formula  symmetry  case  functional  remark  result
Ta  Im3̄m, #229  [100] tensile deformation with full transverse and shear relaxation  r2SCAN  -  σ_true at 15% tensile strain 13.5 GPa; σ_true at 16.4% tensile strain 13.8 GPa; σ_true at 17.5% tensile strain 13.6 GPa; σ_true at 18.1% tensile strain 13.2 GPa; σ_true at 18.8% tensile strain 12.8 GPa; σ_true at 20% tensile strain 12.1 GPa
AlN  P6₃mc, #186  ordered alloy formed by replacing 1 out of every 8 N atoms with S, hexagonal wurtzite, P3m1-symmetric Al₈N₇S cell with no net charge, stretched along [0001], free of lateral and shear stress  RPBE  -  σ_true at 1% tensile strain 2.74 GPa; σ_true at 2.5% tensile strain 6.88 GPa; σ_true at 5% tensile strain 13.5 GPa; σ_true at 7.5% tensile strain 19.4 GPa; σ_true at 10% tensile strain 23.8 GPa; σ_true at 11.2% tensile strain 24.9 GPa
CaF₂  Fm3̄m, #225  fluorite structure, uniaxial tension along [100], all other stress components relaxed  RPBE  past the first instability in r2SCAN  σ_true at 12.5% tensile strain 14.2 GPa; σ_true at 15% tensile strain 16.6 GPa; σ_true at 17.5% tensile strain 18.9 GPa; σ_true at 20% tensile strain 21.0 GPa; σ_true at 22.5% tensile strain 23.0 GPa; σ_true at 25% tensile strain 24.7 GPa
BAs  F4̄3m, #216  [100] tensile deformation with full transverse and shear relaxation  PBEsol  -  σ_true at 15% tensile strain 34.9 GPa; σ_true at 17.5% tensile strain 39.5 GPa; σ_true at 20% tensile strain 43.4 GPa; σ_true at 22.5% tensile strain 46.6 GPa; σ_true at 25% tensile strain 48.7 GPa; σ_true at 27.5% tensile strain 50.0 GPa
WSi2  I4/mmm  C11b structure, under a constant hydrostatic pressure of 8 GPa, in tension along [001], other stresses relaxed, stress and strain counted from the hydrostatic state  RPBE  past the first instability in r2SCAN  σ_true at 10% tensile strain 34.2 GPa; σ_true at 12.5% tensile strain 37.4 GPa; σ_true at 15% tensile strain 39.2 GPa; σ_true at 17.5% tensile strain 40.1 GPa; σ_true at 20% tensile strain 40.2 GPa; σ_true at 22.5% tensile strain 39.6 GPa
CoSi2  Fm-3m  fluorite-type structure, in tension along [110], other stresses relaxed  RPBE  past the peak, where the crystal may have given way; past the first instability in r2SCAN  σ_true at 15% tensile strain 22.2 GPa
MoP  P6̄m2, #187  WC-type crystal, [101̄0] tensile test, cell otherwise free to relax  r2SCAN  -  σ_true at 15% tensile strain 30.9 GPa; σ_true at 17.5% tensile strain 32.6 GPa; σ_true at 18.4% tensile strain 32.8 GPa; σ_true at 20% tensile strain 32.5 GPa; σ_true at 22.5% tensile strain 30.1 GPa
SiO₂  P3₁21, #152  α-quartz phase, strained along the (0001) normal, zero transverse strain  PBEsol  -  σ_true at 12% tensile strain 13.6 GPa; σ_true at 15% tensile strain 19.4 GPa; σ_true at 18% tensile strain 25.0 GPa; σ_true at 21% tensile strain 30.4 GPa; σ_true at 24% tensile strain 35.4 GPa; σ_true at 27% tensile strain 40.1 GPa
HfO₂  P2₁/c, #14  baddeleyite, a < b < c, β = 100°, uniaxial tensile stress along [001]  PBEsol  -  σ_true at 1% tensile strain 2.03 GPa; σ_true at 2.5% tensile strain 5.61 GPa; σ_true at 5% tensile strain 12.2 GPa; σ_true at 6.2% tensile strain 15.1 GPa; σ_true at 7.5% tensile strain 17.7 GPa; σ_true at 8.1% tensile strain 18.6 GPa
MgO  Fm-3m  in tension along [111], other stresses relaxed  r2SCAN  -  σ_true at 1% tensile strain 3.63 GPa; σ_true at 2.5% tensile strain 9.03 GPa; σ_true at 5% tensile strain 17.8 GPa; σ_true at 7.5% tensile strain 26.2 GPa; σ_true at 10% tensile strain 34.1 GPa; σ_true at 12.5% tensile strain 41.4 GPa
W  Im3̄m, #229  uniaxial tension along [111] superimposed on a constant hydrostatic pressure of 8 GPa, other stress components relaxed, stress and strain relative to the hydrostatic state  RPBE  -  σ_true at 15% tensile strain 34.1 GPa; σ_true at 17.5% tensile strain 37.4 GPa; σ_true at 20% tensile strain 40.0 GPa; σ_true at 22.5% tensile strain 41.8 GPa; σ_true at 25% tensile strain 42.5 GPa; σ_true at 27.5% tensile strain 41.2 GPa
Cu  Fm-3m  in tension along [221], other stresses relaxed  r2SCAN  -  σ_true at 1% tensile strain 1.80 GPa; σ_true at 2.5% tensile strain 4.08 GPa; σ_true at 5% tensile strain 6.46 GPa; σ_true at 6.2% tensile strain 6.83 GPa; σ_true at 7.5% tensile strain 6.63 GPa; σ_true at 10% tensile strain 3.91 GPa